{"formula": "a-GaZnO (Ga:Zn = 2:1)", "case": "O atom (bonded to 2 Ga and 2 Zn; 2.54 Å from the defect) at an O vacancy holding one H (charge -1; as H on metal; the missing O was bonded to 2 Ga and 1 Zn; nearest metals Ga at 1.4 Å, Zn at 1.8 Å, Ga at 2.2 Å, Ga at 3.1 Å and Ga at 3.2 Å)", "xc": "r²SCAN", "remark": "not checked against measurements; a learned potential made the glass; metals trap two of the electrons; without the cell's charged background, about 0.2 eV higher per unit of positive charge; with the core hole its sign may differ", "initial-state O 1s core-level shift (CLS) from the mean O binding energy in the defect-free film [eV]": 0.86, "initial-state chemical shift of the O 1s XPS binding energy from the same atom's defect-free value [eV]": 0.23}
{"formula": "glassy InGaZnO4", "case": "O atom (bonded to 3 Ga; 3.51 Å from the defect) at an O vacancy holding one H (charge -1; as H on metal; the missing O was bonded to 3 In; nearest metals In at 1.7 Å, In at 1.8 Å, In at 2.2 Å, Zn at 3.1 Å and In at 3.2 Å)", "xc": "r²SCAN", "remark": "not checked against measurements; a learned potential made the glass; it may ionize in a larger cell; metals trap two of the electrons, and in HSE06 such forms are almost never as stable as charge +1; without the cell's charged background, about 0.2 eV higher per unit of positive charge; with the core hole its sign may differ", "initial-state O 1s core-level shift (CLS) from the mean O binding energy in the defect-free film [eV]": 0.08, "initial-state chemical shift of the O 1s XPS binding energy from the same atom's defect-free value [eV]": 0.03}